compound, symmetry, system, theory, remark, result
rutile TiO2, P42/mnm, "Ga on Ti's site next to a vacancy of O, charge +2, spin 1/2, about C1 symmetry, nucleus: Ti with 6 O at 1.90 to 2.01 Å, 4.44 Å from the atom with the most spin", PBEsol on HSE06 geometries, -, isotropic ⁴⁷Ti hyperfine coupling a -0.68 MHz; axial ⁴⁷Ti hyperfine coupling b (A∥ = a + 2b) -0.16 MHz; quadrupole coupling eQVzz/h of ⁴⁷Ti -13.6 MHz; net spin on the atom (in its Voronoi cell) -0.001 electrons
monoclinic hafnium oxide, #14, "Hf-site Al paired with Hf-site Ti, charge 0, spin 1/2, about C1 symmetry, nucleus: Ti with 7 O at 1.89 to 2.31 Å, part of the defect, 2.24 Å from the atom with the most spin", DD-PBE0 on HSE06 geometries, "transition-metal guests' couplings missed their lab check; a lower, rearranged state exists", isotropic ⁴⁷Ti hyperfine coupling a 2.24 MHz; axial ⁴⁷Ti hyperfine coupling b (A∥ = a + 2b) -0.11 MHz
4H-silicon carbide, #186, "Si-site Ti paired with O in an interstitial position, 4H polytype, charge +1, spin 1/2, on the quasi-cubic site of Si, about Cs symmetry, nucleus: Ti with 1 O at 1.93 Å and 5 C at 1.97 to 2.83 Å, part of the defect, 2.35 Å from the atom with the most spin", PBEsol on HSE06 geometries, "transition-metal guests' couplings missed their lab check; much of the isotropic part may be the PAW potential's error; the orbital term is left out, and may be large", isotropic ⁴⁷Ti hyperfine coupling a 9.06 MHz
tetragonal strontium titanate, #140, "Ti-site Co, charge -2, spin 3/2, about Ci symmetry, nucleus: Ti with 6 O at 1.81 to 2.05 Å, 3.86 Å from the atom with the most spin, mean of 4 alike", r2SCAN on HSE06 geometries, hardly checked against measurements for such a metal; some of the distortion may be the host's own; in a test radical the isotropic part was over 25% off the all-electron value, isotropic ⁴⁷Ti hyperfine coupling a -1.58 MHz; axial ⁴⁷Ti hyperfine coupling b (A∥ = a + 2b) -0.23 MHz